First-principles data

FeCo2Al4 (I4/mmm), (101) surface
functional: r2SCAN
surface energy: 2.0 J/m2